DFT results

## Nb-V-Au compound NbV$_2$Au$_9$ (P-3m1)
DFT-PBEsol results
mean atomic volume: 17 A^3/atom

## AuSiP2 (P-4m2)
DFT-PBEsol results
bulk modulus B$_0$: 103 GPa